Task: estimate the LDA (CP2K, on a learned potential's structure) result for a Σ3(111) GB in Ir with S segregated to the large-volume substitutional site in a 2-fold supercell.
Answer: area-specific resistance 0.5974 fΩ m²

Task: estimate the LDA (SIESTA, on a learned potential's structure, single-ζ) result for the S-doped Cu Σ19(331) grain boundary (large-volume substitutional site).
Answer: area-specific resistance 0.9477 fΩ m²

Task: estimate the LDA (CP2K, unrelaxed, basis: double-ζ polarised) result for a Σ5(210) grain boundary in Cu, second form, with C in hole 1.
Answer: area-specific resistance 0.4735 fΩ m²

Q: What does LDA (SIESTA, on a learned potential's structure, single-ζ) give for a Σ5 twist (100) grain boundary in Mo with its roomy atom taken out, in a 2-fold cell?
A: The area-specific resistance is 0.951 fΩ m².

Q: What does LDA (SIESTA, unrelaxed, basis: double-ζ polarised) give for a (21-30) ruthenium grain boundary in its second structural form?
A: The area-specific resistance is 0.9796 fΩ m².

Task: estimate the LDA (CP2K, on a learned potential's structure) result for a Σ17(530) grain boundary in Rh.
Answer: area-specific resistance 0.3957 fΩ m²

Task: estimate the r2SCAN (CP2K, on a learned potential's structure) result for the Rh Σ5(210) grain boundary with B at interstitial site 1.
Answer: area-specific resistance 0.3978 fΩ m²

Q: What does r2SCAN (our DFT code, on a learned potential's structure) give for the Ir Σ13(134) grain boundary?
A: The area-specific resistance is 0.6293 fΩ m².

Task: estimate the LDA (SIESTA, unrelaxed, basis: double-ζ polarised) result for the S-substituted (10-13) grain boundary of Ru (large-volume site).
Answer: area-specific resistance 0.5115 fΩ m²

Task: estimate the r2SCAN (CP2K, on a learned potential's structure) result for the Mo Σ3(112) GB (O_i at site 2, O_Mo at the tight site, 2× cell).
Answer: area-specific resistance 0.7977 fΩ m²

Q: What does r2SCAN (CP2K, on a learned potential's structure) give for a Σ17(530) grain boundary in Mo with C in hole 1?
A: The area-specific resistance is 0.7652 fΩ m².

Q: What does r2SCAN (CP2K, on a learned potential's structure) give for a Σ19(331) grain boundary in Cu with Si for its tight atom?
A: The area-specific resistance is 0.4757 fΩ m².